First-principles data

Calculations on monoclinic MnH₂BO₃(OH) in P2₁ with PBE yield a density ρ of 2.29 g/cc and a cohesion energy of 4.76 eV per atom.